Simulation summary

Li2Pb2Te3 in R-3m, carriers: holes, per-atom: 0.1; r²SCAN; superconducting temperature with 0.1 holes per atom in r2SCAN: 3.1 K; superconducting temperature by anisotropic theory with 0.1 holes per atom in r2SCAN: 3.5 K; electron-phonon coupling λ with 0.1 holes per atom in r2SCAN: 0.76; logarithmic mean energy of the phonons that couple with 0.1 holes per atom in r2SCAN: 7.1 meV
AlSi4C4N in Cmc21; HSE06; formation energy: -0.50 eV per atom
YFe3RhAs12 in P21/m; r²SCAN; lattice thermal conductivity along a at 300 K by the Boltzmann equation in r2SCAN: 1.74 W/(m K); lattice thermal conductivity along b at 300 K by the Boltzmann equation in r2SCAN: 1.95 W/(m K); lattice thermal conductivity along c at 300 K by the Boltzmann equation in r2SCAN: 1.87 W/(m K); free path beyond which half of the heat is carried at 300 K by the Boltzmann equation in r2SCAN: 4.9 nm; mean lattice thermal conductivity with one isotope of each element at 300 K by the Boltzmann equation in r2SCAN: 1.87 W/(m K); share of the heat-carrying phonons' scattering that is by four-phonon collisions at 300 K by the Boltzmann equation in r2SCAN: 10.9 %
Tl2SrSb4Si4O20 in P-31m; rev-vdW-DF2; formation energy: -2.10 eV per atom
Na4GaAlTa2O10 in Pmc21, gap: HSE06, wavelength: 1550, thickness: 500; an independent-particle absorption spectrum (r²SCAN, shifted to HSE06's gap); computed height of the onset of absorption above the band gap: 0.57 eV; refractive index at 1550 nm: 1.87; birefringence at 1550 nm: 0.007
Ca3Al2Sb4(121) slab in Pnnm; r²SCAN; surface energy: 0.57 J/m²
Y2Zr2N3 in C2/m; isotropic Eliashberg theory in r²SCAN; superconducting temperature by isotropic Eliashberg theory in r2SCAN, with any correction for spin-orbit coupling: 0.4 K
PuWO6 in R-3; r²SCAN+U; bulk modulus: 33 GPa